Computed values

compound & space group & system & theory & result \\
\hline
Pb6S5Te & P2/m, No. 10 & (110) surface plane, slab thickness = 7.3 Å & PBEsol & IP 5.1 eV \\
ordered Sr2Mg0.5Zn0.5Sb0.5As1.5 & Cm, No. 8 & - & PBEsol & cell volume per atom 29 Å3/atom \\